We ran HSE on SnCu (P6/mmm) and found that its D(E) averaged from about 0.2 eV below to about 0.2 eV above E_F is 0.319 states/eV per atom.
We ran HSEsol on CaNiCu (Imma) and found that its D(E) averaged from about 0.2 eV below to about 0.2 eV above E_F is 0.247 states/eV per atom.
When WPd₂ (Immm) ((001) plane strained biaxially by +1%) is calculated with AM05, the D(E) averaged from about 0.2 eV below to about 0.2 eV above E_F is 0.573 states/eV per atom, the average v_F is 4.987 10⁵ m/s, the strain energy E_s is 4.674 meV per atom and the mean in-plane stress σ_∥ (positive = tensile) is 5.235 GPa.
We ran r²SCAN+SOC on CaYSe2 (R-3m) and found that its D(E) averaged from about 0.2 eV below to about 0.2 eV above E_F is 0.364 states/eV per atom and its average v_F is 6.343 10⁵ m/s.
We ran r²SCAN+rVV10 on MnNiIrPt (Pmmm) and found that its D(E) averaged from about 0.2 eV below to about 0.2 eV above E_F is 0.885 states/eV per atom, its average v_F is 3.367 10⁵ m/s, its degree of spin polarisation around E_F is 36.29 % and its maximum site-projected spin moment is 3.589 μB.
We ran r²SCAN on CaZnN (P42/mmc) and found that its D(E) averaged from about 0.2 eV below to about 0.2 eV above E_F is 0.390 states/eV per atom, its ħω_p (directional average) is 5.193 eV, its ω_p (basal plane) is 6.038 eV, its Drude plasma frequency for light polarized along c is 2.824 eV, its product of resistivity and electron mean free path, averaged over directions is 12.37 10⁻¹⁶ Ω m² and its in-plane ρλ product is 9.104 10⁻¹⁶ Ω m².
When Ti₄NiPd (Cmmm) (using the Ti₄PdAu cell parameters) is calculated with r²SCAN, the D(E) averaged from about 0.2 eV below to about 0.2 eV above E_F is 0.856 states/eV per atom.
When IrNi (P4/mmm) (on the lattice of IrRh) is calculated with r²SCAN+rVV10, the D(E) averaged from about 0.2 eV below to about 0.2 eV above E_F is 1.288 states/eV per atom, the average v_F is 3.619 10⁵ m/s, the degree of spin polarisation around E_F is -24.80 %, the maximum site-projected spin moment is 0.969 μB, the ħω_p (directional average) is 6.984 eV and the ω_p (basal plane) is 7.399 eV.
When Ti₂ZnGe₃ (Amm2) is calculated with r²SCAN+SOC, the D(E) averaged from about 0.2 eV below to about 0.2 eV above E_F is 0.474 states/eV per atom.
When Si₃Sn (Pm3̄m) is calculated with rev-vdW-DF2 (remark: doubtful), the D(E) averaged from about 0.2 eV below to about 0.2 eV above E_F is 0.415 states/eV per atom.
When TiPdAl (P6₃/mmc) is calculated with LDA, the D(E) averaged from about 0.2 eV below to about 0.2 eV above E_F is 0.744 states/eV per atom.
When Ga3AlPBi3 (Pmm2) is calculated with GGA-PBEsol, the D(E) averaged from about 0.2 eV below to about 0.2 eV above E_F is 0.081 states/eV per atom, the G_VRH is 24.08 GPa, the polycrystalline Young's modulus (Hill) is 62.15 GPa, the polycrystalline Poisson's ratio ν (Hill average) is 0.291, the longitudinal sound velocity v_l (polycrystalline) is 3.537 km s⁻¹ and the polycrystalline transverse sound velocity is 1.922 km s⁻¹.
When YC₆ (R3̄m) is calculated with r²SCAN+SOC, the D(E) averaged from about 0.2 eV below to about 0.2 eV above E_F is 0.213 states/eV per atom.
When Ti4CuGaC2 (P-6m2) is calculated with GGA-PBEsol, the D(E) averaged from about 0.2 eV below to about 0.2 eV above E_F is 0.698 states/eV per atom.
When MnRh2Ga (Fm-3m) is calculated with HSE, the D(E) averaged from about 0.2 eV below to about 0.2 eV above E_F is 0.265 states/eV per atom, the degree of spin polarisation around E_F is 2.86 % and the maximum site-projected spin moment is 4.220 μB.
We ran HSE on Sc₃CuGa₅ (P6̄2m) and found that its D(E) averaged from about 0.2 eV below to about 0.2 eV above E_F is 0.363 states/eV per atom.
We ran HSE on Hg4S3Se (I4/mmm) and found that its D(E) averaged from about 0.2 eV below to about 0.2 eV above E_F is 0.347 states/eV per atom.
We ran TM on MgRuIrGa (F4̄3m) and found that its D(E) averaged from about 0.2 eV below to about 0.2 eV above E_F is 0.853 states/eV per atom and its average v_F is 4.956 10⁵ m/s.
When RhCu (P4mm) (using the PtCu cell parameters) is calculated with BLYP, the D(E) averaged from about 0.2 eV below to about 0.2 eV above E_F is 1.470 states/eV per atom.
When YPt₃P (P4mm) ((001) plane strained biaxially by -2%) is calculated with GGA-PBEsol, the D(E) averaged from about 0.2 eV below to about 0.2 eV above E_F is 0.393 states/eV per atom, the strain energy E_s is 13.55 meV per atom and the mean in-plane stress σ_∥ (positive = tensile) is -6.621 GPa.
When TaN₂F₄ (P1̄) ([001] axis strained uniaxially by +1.5%) is calculated with HSE12s, the D(E) averaged from about 0.2 eV below to about 0.2 eV above E_F is 0.700 states/eV per atom.
We ran MS2 on TaGe₂ (tantalum digermanide) (Fddd) and found that its D(E) averaged from about 0.2 eV below to about 0.2 eV above E_F is 0.406 states/eV per atom.
When Li₅Ni (P6̄2m) (using the Li₅Pd cell parameters) is calculated with r²SCAN, the D(E) averaged from about 0.2 eV below to about 0.2 eV above E_F is 0.367 states/eV per atom.
When Y₂CuAgSn (Amm2) (pressure: 6 GPa) is calculated with r²SCAN+SOC, the D(E) averaged from about 0.2 eV below to about 0.2 eV above E_F is 0.660 states/eV per atom.
We ran LAK on TiCoAg (I4mm) and found that its D(E) averaged from about 0.2 eV below to about 0.2 eV above E_F is 0.436 states/eV per atom and its average v_F is 2.397 10⁵ m/s.
When InAl₂NAs₂ (Cm) (using the InAl₂NSb₂ cell parameters) is calculated with r²SCAN, the D(E) averaged from about 0.2 eV below to about 0.2 eV above E_F is 0.291 states/eV per atom.
When LuNi₂P₂ (P3̄m1) is calculated with WC, the D(E) averaged from about 0.2 eV below to about 0.2 eV above E_F is 0.766 states/eV per atom.
When Hf₃Rh₂Pt (P4/mmm) is calculated with rev-vdW-DF2 (remark: doubtful), the D(E) averaged from about 0.2 eV below to about 0.2 eV above E_F is 0.922 states/eV per atom.
When V₄ZnAlN₂ (P6̄m2) is calculated with GGA-PBEsol, the D(E) averaged from about 0.2 eV below to about 0.2 eV above E_F is 0.648 states/eV per atom, the G_VRH is 128.2 GPa, the polycrystalline Young's modulus (Hill) is 313.2 GPa, the C11 is 354.4 GPa, the C12 is 72.11 GPa and the C13 is 125.7 GPa.
We ran vdW-DF-C09 on MgRh₂Si (Fm3̄m) and found that its D(E) averaged from about 0.2 eV below to about 0.2 eV above E_F is 0.366 states/eV per atom and its average v_F is 4.266 10⁵ m/s.
We ran r²SCAN+SOC on Ir3Ru (P4/mmm) and found that its D(E) averaged from about 0.2 eV below to about 0.2 eV above E_F is 0.888 states/eV per atom and its average v_F is 6.221 10⁵ m/s.
We ran r²SCAN on YScAu₂Ge₂ (P3m1) and found that its D(E) averaged from about 0.2 eV below to about 0.2 eV above E_F is 0.335 states/eV per atom.